DFT results

the reaction MoO2I2* → MoO2I* + I* on Mo(321) precovered with 7.2 CO per nm², 1.11 nm² cell
functional: optB88-vdW//rev-vdW-DF2
remark: the same calculation in rev-vdW-DF2 missed its lab check on clean surfaces' barriers; the layer rearranges into a higher form than its reference, and a lower one may exist; it may split as it lands; the saddle has no imaginary mode on a rigid slab; the surface itself rearranges
Ea from the adsorbed reactant: 0.05 eV

reaction Rh(acac)(cod)* → Rh(acac)* + cod* on Rh(211) precovered with 11.2 H per nm², 1.78 nm² cell, acac: acetylacetonate, cod: 1,5-cyclooctadiene
functional: r²SCAN+rVV10//rev-vdW-DF2
remark: the same calculation in rev-vdW-DF2 missed its lab check on clean surfaces' barriers; a lower path may have been missed; only an estimate, as no saddle converged; the slab's lower magnetic state isn't used
Ea from the adsorbed reactant: 1.25 eV
ETS relative to the gas-phase reactant: -1.81 eV

reaction Ni(iPr-amd)2* → Ni(CH3CH(CH2)NC(CH3)NCH(CH3)CH3)(iPr-amd)* + H* on Al/Ni-terminated NiAl(110) precovered with 0.6 iPr-amd per nm², 1.64 nm² cell, iPr-amd: N,N'-diisopropylacetamidinate
functional: r²SCAN+rVV10//rev-vdW-DF2
remark: the same calculation in rev-vdW-DF2 missed its lab check on clean surfaces' barriers; the layer rearranges into a higher form than its reference, and a lower one may exist
Ea from the adsorbed reactant: 0.97 eV

the reaction CCHCHCHCO* → CHCHCHC* + CO* on Pt(111)
functional: RPBE//rev-vdW-DF2
Ea from the adsorbed reactant: 0.33 eV

the reaction Cu(P(CH3)3)* → Cu* + P(CH3)3* on Al/Cu-terminated θ-CuAl2(101)
functional: r²SCAN+rVV10//rev-vdW-DF2
remark: the same calculation in rev-vdW-DF2 missed its lab check
Ea from the adsorbed reactant: 0.74 eV

HCOOH(ads) → CHOH(ads) + O(ads) on Ru(0001) with 1.3 nm⁻² of preadsorbed 2,4-dimethylpentadienyl, 1.59 nm² cell, dmpd: 2,4-dimethylpentadienyl
functional: rev-vdW-DF2
remark: this method missed its lab check on clean surfaces' barriers
Ea from the adsorbed reactant: 0.63 eV

reaction IrCp(CO)2* → Ir(CO)2* + (Cp)* on Ir(111) precovered with 5.0 O per nm², 1.61 nm² of surface per periodic cell
functional: r²SCAN+rVV10//rev-vdW-DF2
remark: the same calculation in rev-vdW-DF2 missed its lab check on clean surfaces' barriers; an adsorbate's ring lies on the surface, and has nearly left its metal; DFT didn't follow the whole path
Ea from the adsorbed reactant: 0.45 eV

reaction HfCp2* → Hf(Cp)* + (Cp)* on Hf/N-terminated HfN(100)
functional: optB88-vdW//rev-vdW-DF2
remark: the same calculation in rev-vdW-DF2 missed its lab check; DFT didn't follow the whole path
Ea from the adsorbed reactant: 1.02 eV

surface reaction CH3C_ads → CH3_ads + C_ads at the Al/Ru-terminated (110) surface of RuAl
functional: r²SCAN+rVV10//rev-vdW-DF2
remark: the same calculation in rev-vdW-DF2 missed its lab check; the slab's lower magnetic state isn't used
Ea from the adsorbed reactant: 1.73 eV

Al(CH3)2Cl* → Al(CH3)2* + Cl* on η2-CuAl(001) (Al/Cu-terminated, axis convention b < c < a)
functional: rev-vdW-DF2
remark: this method missed its lab check
Ea from the adsorbed reactant: 0.46 eV
ETS relative to the gas-phase reactant: -1.15 eV

SiClI3(ads) → SiClI2(ads) + I(ads) on tetragonal MoSi2(110) (Mo/Si termination)
functional: optB88-vdW//rev-vdW-DF2
remark: the same calculation in rev-vdW-DF2 missed its lab check; the barrier may be too low, as DFT didn't follow the whole path
Ea from the adsorbed reactant: 0.30 eV
ETS relative to the gas-phase reactant: -2.85 eV

WO2Cl2* dissociation to WOCl2* + O* on the (112) face of Si-terminated tetragonal WSi2 carrying 4.0 N(CH3)2 per nm², 1.24 nm² of surface per periodic cell
functional: optB88-vdW//rev-vdW-DF2
remark: the same calculation in rev-vdW-DF2 missed its lab check on clean surfaces' barriers; the surface itself rearranges; the layer rearranges into a higher form than its reference, and a lower one may exist
Ea from the adsorbed reactant: 0.86 eV
ETS(covered) − ETS(clean), both relative to the gas phase: 1.20 eV

surface reaction SiH2Br2(ads) → SiHBr2(ads) + H(ads) on C49-TiSi2(021) with Si termination (lattice parameters a < c < b)
functional: rev-vdW-DF2
remark: this method missed its lab check; the path may rise further; only an estimate, as no saddle converged
Ea from the adsorbed reactant: 0.34 eV
ETS relative to the gas-phase reactant: -0.06 eV

the reaction Al(CH3CH(CH2)CH3)2(Cp)* → Al(CH3CH(CH2)CH3)2* + (Cp)* on Al-terminated Ni2Al3(10-11)
functional: optB88-vdW//rev-vdW-DF2
remark: the same calculation in rev-vdW-DF2 missed its lab check; an adsorbate's ring lies on the surface, and has nearly left its metal
Ea from the adsorbed reactant: 0.25 eV